Calculations on the gas-phase reaction PFCl2 → PCl2 + F with PBE0-D3(BJ) yield a BDE_298 of 468.7 kJ/mol and a ΔS_rxn at 298 K and 1 bar of 137 J/(mol K). With ωB97M-V//ωB97X-D3(BJ), we obtain for the gas-phase dissociation CoMe(CO)⁺ → Co(CO) + CH3⁺ (remark: not checked against measurements; spin-contaminated) a dissociation energy at 0 K of 4.81 eV. Calculations on a substitutional C impurity at the O site in monoclinic Ga2O3 (O site type: 3 × Ga at mean 1.91 Å, spin polarization 1 μB at q = +3 and 0 μB at q = +2, metastable minimum used for q = +3) with DD-r²SCAN (remark: it has rearranged away from the named sites; one charge is never the lowest (negative U); such values missed their lab check) yield an E_em for electron capture at q = +3 (vertical, if radiative) of 1.55 eV and a vertical photoionisation energy for electron release from charge state +2 of 4.55 eV. Calculations on gaseous RhH(C2H4)(SiH3)(acac) (acac: acetylacetonate) with ωB97X-D3(BJ) yield an electric dipole magnitude of 2.56 D. Calculations on the band of the symmetric Ru-N stretch of N bonded to two C and two Ru (mixed with the motion of the slab's own bonds; one mode per cell) at the reacting site before the step NMe2* + H* → HNMe2 (earlier: HNMe2 dissociates at a bond to H) on Ru(0001) (clean) (cell covering 1.0 square nanometres) with r²SCAN+rVV10 (remark: such values missed their lab check in r2SCAN+rVV10) yield a band position (harmonic approximation) of 317 cm-1 and a vibrational wavenumber in the harmonic approximation with hydrogen exchanged for deuterium of 294 cm-1. Calculations on the gas-phase reaction PCl3 → PCl2 + Cl with ωB97M(2)//PBE0-D3(BJ) yield a BDE_298 of 319.1 kJ/mol. With RPBE//r²SCAN+rVV10, we obtain for the reaction N-SiH2(NEt2)* + N → N-SiH(NEt2)* + NH (hydrogen abstraction by a radical; following N-H* + SiH2(NEt2)2 → N-SiH2(NEt2)* + HNEt2; the grafted Si is bonded to one NH of the surface) on β-Si3N4(0001) functionalized with 6.0 NH2 and 6.0 NH per square nanometer (calculated in a cell of 1.50 square nanometers) (remark: not checked against measurements) an E(TS) − E(adsorbed reactants) of 0.08 eV, an E_TS relative to the separated reactants of 0.16 eV, a backward activation energy from the adsorbed product complex of 0.23 eV and an overall ΔE‡ including the desorption step (greatest rise from any state to any that follows it) of 0.16 eV. With r²SCAN+rVV10//rev-vdW-DF2, we obtain for the CH2CCCHCHC* + O* → CHCCCHCHC* + OH* step on the (211) surface of Ir (remark: not checked against measurements) an energy of reaction with all species adsorbed separately of -0.10 eV. With r²SCAN+rVV10, we obtain for SiH2(NMe2)2 adsorbed on Si0.5Ge0.5(100)-(2×1), with one H on each dimer atom (coverage 0.82 per nm², intact) (remark: one random arrangement of the alloy) a shortest adsorbate-surface Si(ads)···H(surf) contact (non-bonded) of 2.89 Å. Calculations on ZrCl4/a-SiO2 with 4.1 surface Si-CH3 groups per nm² (molecularly adsorbed at 0.69 per nm²) with RPBE-D3//r²SCAN+rVV10 (remark: not checked against measurements; one small patch, and a learned potential made the glass; at best metastable, as a reacted form is lower in r2SCAN+rVV10) yield an adsorption energy, defined as E(adsorbate/surface) − E(surface) − E(free adsorbate) of -0.68 eV. Calculations on dissociative attachment of a free electron to an isolated CrH molecule to form Cr⁻ and H with r²SCAN-D4//ωB97X-D3(BJ) (remark: not checked against measurements) yield a thermodynamic threshold energy at 0 K of 1.82 eV. With LC-ωPBE-D3(BJ)/SMD//B3LYP-D4 with no outer waters, we obtain for the equilibrium in water between reactants [VO2(OH)2]⁻ + C2H5NO2 and products [VO2(C2H4NO2)(OH)]⁻ + H2O (ligand, in any protonation state: glycinate) (remark: not checked against measurements, and ωB97M-V/SMD's mean absolute error on binding constants is 8.1 log units) a log K at 25 °C of 0.7. With LC-ωPBE-D3(BJ)/SMD//B3LYP-D4, we obtain for Ge–O scission by OH⁻(aq) in the Ge(OH)2F-OSiH3 cluster representing the oxide of SiGe (associative attack at 1 molar etchant, with 3 more water molecules included explicitly) (remark: this method missed its lab check) a Gibbs free energy barrier at 25 °C (largest rise from the reactants or any preceding minimum) of 49.7 kJ/mol and a log10 of the pseudo-first-order Eyring rate constant per bond in s⁻¹ at 25 °C and 1 mol/L etchant of 4.1. With r²SCAN, we obtain for substitutional Ti on Al sites at the (112)[1-10] symmetric tilt grain boundary of θ-phase CuAl2 (lowest-energy site, one solute atom per 0.83 nm²) a r_min(Ti–Cu) measured from the solute of 2.69 Å, a r_min(Ti–Al) measured from the solute of 2.72 Å, a μ_Hirshfeld(Ti solute) of 0.00 Bohr magnetons and a Voronoi volume V_V of solute Ti of 15.9 Å3. With TASK, we obtain for interstitial H near the SiO2/Si0.5Ge0.5(001) interface, with the Si0.5Ge0.5 strained to Si (distance to interface 1 = 5.6 Å, in a-SiO2, CN(O) = 1 at q = +1, CN(Si) = 1 at q = -1) (remark: one site in one model; its depth differs with its charge; the same calculation in HSE06 missed its lab check) an effective electron correlation energy, U_eff, of the defect in charge state 0 of -1.44 eV. With r²SCAN, we obtain for Nb on a lattice site in diamond cubic Si a nearest-neighbour distance d_NN of Nb (neighbour: Si), charge +1 of 2.46 Å, a Nb off-site displacement, q = +1 of 0.89 Å, a nearest-neighbour distance d_NN of Nb (neighbour: Si), charge 0 of 2.47 Å, a Nb off-site displacement, q = 0 of 0.71 Å, a nearest-neighbour distance d_NN of Nb (neighbour: Si), charge -1 of 2.47 Å and a Nb off-site displacement, q = -1 of 0.13 Å. With r²SCAN+rVV10, we obtain for the etch step (*Ge)2GeCl2 + HCl(g) → (*Ge)GeCl3 + *GeH (HCl breaking the Ge-Ge back bond; once the site has reacted with 1 HCl) on mono-Cl-terminated Ge(100)-(2×1) (one Cl bonded to each dimer atom) (simulation cell with a 1.28 nm² cross-section parallel to the surface) (remark: includes the strain of a crowded layer) a zero-point energy contribution to the activation energy from the adsorbed state of -0.04 eV, a zero-point vibrational energy correction to the TS energy, with separated reactants as the zero of energy of -0.01 eV, a zero-point energy change upon adsorption prior to reaction of 0.02 eV and a ZPE correction to the reaction energy (separated reactants → product) of 0.06 eV. With r²SCAN+rVV10//rev-vdW-DF2, we obtain for the reaction NH* → H* + N* on Sc/Si-terminated ScSi(010) (axes c < a < b) (remark: not checked against measurements; the program warned about an electronic state) an energy of reaction with all species adsorbed separately of 0.09 eV. With GGA-PBEsol, we obtain for wurtzite ZnO with tin substituted on 4.17% of cation sites and a compensating cation-vacancy concentration of 4.17% of cation sites (σ = 0, monodomain, single SQS configuration, Zn44Sn2O48) (remark: the same calculation in r2SCAN+rVV10 missed its lab check; the gap is narrow, which makes responses unsure) a piezoelectric strain coefficient d33 of 23.5 pm/V, a piezoelectric strain coefficient d31 of -8.9 pm/V, a piezoelectric strain coefficient d15 of -12.3 pm/V and an effective piezoelectric coefficient d33,f of a clamped film along c of 13.19 pm/V. Calculations on the reaction [C4H9O3P]H* + Ru(EtCp)2 → [C4H9O3P]Ru(EtCp)* + EtCpH (Ru(EtCp)2 = bis(ethylcyclopentadienyl)ruthenium) at a full inhibitor layer of butylphosphonic acid (bound by BuPO3H2 + OH* → PC4H10O3* + H2O; 5.4 per nm²), less one molecule per cell, on amorphous Al2O3 with 7.2 OH per nm² (1.11 nm² cell) with ωB97M-V//r²SCAN+rVV10 (remark: not checked against measurements; one patch of a glass that a learned potential made; the reference layer relaxed to a lower form; the slab has a lower form) yield a TS energy relative to separated reactants of 1.75 eV, an E_TS − E_IS, with the adsorbed state as initial state (IS) of 2.78 eV, a reaction energy before product desorption, relative to the separated reactants of 0.88 eV and a reaction energy from the separated reactants to the separated products of 1.41 eV. With PBE0-D3(BJ)//ωB97X-D3(BJ), we obtain for the gas-phase ion-pair formation e⁻ + TaCl2Br2 → TaClBr2⁺ + Cl⁻ + e⁻ (remark: not checked against measurements) a thermodynamic threshold energy at 0 K of 8.26 eV. Calculations on an isolated pair of neutral Fe and Cu atoms (lowest electronic state found, relative to the separate atoms) with scalar-relativistic PBE0 (remark: not checked against measurements) yield a pair interaction energy at an interatomic distance of 0.25 Å of 8045.5 eV, a pair interaction energy at an interatomic distance of 0.3 Å of 5202.7 eV, a pair interaction energy at an interatomic distance of 0.35 Å of 3553.1 eV, a pair interaction energy at an interatomic distance of 0.4 Å of 2480.7 eV, a pair interaction energy at an interatomic distance of 0.45 Å of 1698.2 eV and a pair interaction energy at an interatomic distance of 0.5 Å of 1185.2 eV. With rev-vdW-DF2, we obtain for CH3I_ad → CH3_ad + I_ad on IrSi (011) (Si-terminated, axes b < a < c) (remark: this method missed its lab check) an activation energy from the adsorbed reactant of 0.53 eV and an apparent activation energy relative to the gas-phase reactant of -0.11 eV. Calculations on Mo substituting for Si at the metastable form of the coincidence interface of tetragonal MoSi2(110) with O-terminated α-quartz SiO2(0001) (substituting on the most open Si site, one antisite atom per 1.59 nm², matched at 9:7 surface cells, rotated by 19°, SiO2 strained by 4.4% and 4%) with r²SCAN (remark: not checked against measurements; an idealized interface, with no sites tried inside the SiO2; the partner has distorted; the clean interface may be only metastable; the host has moments that may be an artifact) yield an energy change on moving the solute from a substitutional site in bulk MoSi2 to the segregation site of -1.95 eV. With PBEsol on HSE06 geometries, we obtain for an O self-interstitial in ZnGaInO4 (P2/m) (Ga and Zn ordered in rows, charge -1, spin 1/2, about Cs symmetry, nucleus: In with 7 O at 2.17 to 2.36 Å, 3.94 Å from the atom with the most spin) (remark: this charge is never the stable one; the state is in doubt) an e²Qq/h of ¹¹⁵In of 172 MHz and a N↑ − N↓ in the atom's Voronoi cell of 0.001 electrons. With r²SCAN+rVV10, we obtain for a free-standing (111) film of 5 cation layers cut from non-polar orthorhombic (Pbcn) ZrO2 (indexed on a 5.0 × 5.6 × 5.2 Å cell, with 4 H2O taken up on each face per 48 Å² cell) (remark: not checked against measurements; the Pbcn crystal isn't quite a minimum) a mean surface M–(μ_2-OH) distance of 2.18 Å, an average Bader charge of surface OH bonded to 2 cations of -0.70 e, an average Bader charge of surface H2O not bonded to any cation of -0.01 e, an avg. M–H2O bond length (surface H2O, bound to 1 cation) of 2.32 Å and an average Bader charge of surface H2O bonded to 1 cation of 0.01 e. With HSE, we obtain for B2 BePd (Pm-3m) (at the r2SCAN equilibrium geometry) (remark: the lattice has imaginary phonons at 295 K in one or more functionals) a ρλ at constant λ of 8.44 ×10⁻¹⁶ Ω m². With r²SCAN, we obtain for InP (F-43m) ((110) biaxial tension, equal in-plane strains, zero out-of-plane normal stress) a minimum acoustic tensor eigenvalue ρv² under 14% biaxial strain of 8.3 GPa. With r²SCAN+rVV10, we obtain for wurtzite ZnO with Mg on 16.7% of the cation sites ((0001) film at -1% biaxial strain, one quasi-random Zn40Mg8O48 cell, uniform polarization reversal through the layered hexagonal structure) a ferroelectric polarization P_s along c, half of the total reversal 2P_s of 88.6 μC cm⁻², a mean distance moved by the anions relative to the cations of 1.300 Å and an effective charge of an anion over its travel of -1.97 e. With r²SCAN, we obtain for Li2In (Cmcm) (r2SCAN structure, axes c < a < b) a Sharvin conductance per unit area through the (111) plane of 0.495 ×10¹⁵ S/m². With HSE06 on r²SCAN geometries, we obtain for an O atom (neighbours In at 2.03 Å (which has 5 O), In at 2.03 Å (3 O), In at 2.12 Å (5 O); 2.92 Å from the defect) at an O vacancy holding one H (charge +1; as H on metal; the missing O was bonded to 1 In and 2 Zn; nearest metals In at 1.8 Å, Zn at 2.1 Å, Zn at 2.7 Å, In at 3.6 Å and In at 3.6 Å) in amorphous In-Zn oxide (In:Zn = 5:1) (remark: such values missed their lab check; a learned potential made the glass) an electric quadrupole coupling constant C_Q of the O-17 nucleus of 6.07 MHz and an asymmetry parameter η of the electric field gradient tensor of 0.31. With r²SCAN-D4//ωB97X-D3(BJ), we obtain for the gas-phase dissociative ionization e⁻ + Te(NMe2)2 → Te(NMe2) + NMe2⁺ + 2 e⁻ (remark: not checked against measurements; a ground state's spin is unsure; the ion is taken intact, though it has a lower isomer) a thermodynamic threshold energy at 0 K of 10.08 eV.